We ran DFT (r2SCAN) on WC [P-6m2] (WC-type structure, in biaxial tension in (11-20), equal strains in the plane, free along its normal) and found that its strain energy (at 0.8% biaxial strain) is 3.8 meV/atom, its strain energy (at 2% biaxial strain) is 23.4 meV/atom, its strain energy (at 4% biaxial strain) is 90.3 meV/atom, its strain energy (at 6% biaxial strain) is 194.6 meV/atom, its strain energy (at 8% biaxial strain) is 330.5 meV/atom and its strain energy (at 10% biaxial strain) is 491.5 meV/atom. When AlN [F4̄3m] (under [100] uniaxial tensile stress) is calculated with DFT (r2SCAN), the strain energy (at 15% tensile strain) is 176.7 meV/atom, the strain energy (at 17.5% tensile strain) is 244.8 meV/atom and the strain energy (at 20% tensile strain) is 323.9 meV/atom.